Computed values

Crystal; Space group; System; Theory; Remark; me* [m_e]; measured
Li2BiAsF12; P-1, no. 2; -; DFT (PBE); -; 2.01; -
GaAlSb2; Ima2, no. 46; -; optB88-vdW; -; 0.05; -
ZrTi3N4Cl4; Cmm2; -; PBE+D3(BJ); doubtful; 0.43; -
GaAlP2; P-4m2, no. 115; (001) biaxial strain, ε = +0.5%; DFT (PBE); doubtful; 0.29; -
BaPbZr2O6; Amm2, no. 38; -; SCAN; doubtful; 1.03; -
Ba2NF; P-3m1, no. 164; (0001) biaxial strain, ε = +3%; DFT (PBEsol); doubtful; 0.67; -
Y8O8STe3; P4/mmm, no. 123; -; DFT (PBEsol); -; 1.98; -
GaAlO3; Pmn21; +0.5% biaxial strain in the (001) plane; DFT-LDA; -; 0.39; -
Ba2OI2; Ibam, no. 72; -; DFT-LDA; -; 0.50; -
Sn3SSe5; -; sheet, +2% biaxial strain in its plane; DFT (PBEsol); doubtful; 0.33; -
Sn2S3Se; Imm2, no. 44; uniaxial strain ε = -2.4% along [100]; vdW-DF; -; 0.40; -
B3N2P; Cm, no. 8; uniaxial strain ε = +2.4% along [010]; GFN1-xTB (tight binding); doubtful; 1.73; -
willemite-II Si3N4; -; -; GFN1-xTB (tight binding); -; 0.76; Si3N4 (amorphous): electron mass 0.5 m_e (film, approximate value)
B3Al2Sb5; C2, no. 5; -; r2SCAN meta-GGA; -; 0.30; -
NaLiNb2O6; R3, no. 146; (0001) biaxial strain, ε = -3.6%; DFT (PBE); doubtful; 1.29; -
Ba2SnZrO6; P4/mmm, no. 123; -; DFT (PBE); -; 0.39; -
HfSi2O6; C222; -; DFT-LDA; -; 0.56; -
Sc2InAlN4; R3m, no. 160; R3m-ordered, unlike-pair fraction 30%; DFT (PBE); -; 0.55; -
rhombohedral BaTiO3; R3m; +2.4% biaxial strain in the (0001) plane, other dimensions held; DFT-LDA; -; 1.35; unstrained BaTiO3 (phase not stated): electron mass 10 m_e (smallest effective mass, slightly oxygen-deficient)
Ga7AlN8; Cm, no. 8; -; DFT (PBE); -; 0.18; -
cotunnite-type SrH2; Pnma, no. 62; (001) biaxial strain, ε = -3.6%; WC; -; 0.53; -
ScInN2; P4/mmm, no. 123; uniaxial strain ε = -0.75% along [001]; DFT (PBEsol); -; 0.12; -
GeSi9; I-4, no. 82; -; GLLB-SC; doubtful; 0.27; -
HfZrSi2O8; I-4m2, no. 119; uniaxial strain ε = -2.4% along [100]; DFT (PBE); doubtful; 1.92; -
Rb4CrS4; P-43m, no. 215; -; DFT-LDA; -; 1.27; -
Sc2BN3; P63mc; -; DFT (PBEsol); -; 0.40; -
SnGe2N4; Imma, no. 74; +2% biaxial strain in (001), no Poisson relaxation; DFT (PBE); -; 0.12; -
In2Ga6Te3Se5; P3m1, no. 156; external pressure of 2 GPa; PBE+D3(BJ); doubtful; 0.07; -
LiAgCl2; R-3m, no. 166; -; DFT (PBEsol); -; 0.55; -
Cd6SeS2Te3; P31m, no. 157; -; r2SCAN meta-GGA; -; 0.11; -
InAl3P2As2; Pm, no. 6; (001) biaxial strain, ε = +0.8%; DFT-LDA; doubtful; 0.33; -
K2PbSnF6; P4/mmm, no. 123; -; r2SCAN meta-GGA; doubtful; 0.73; -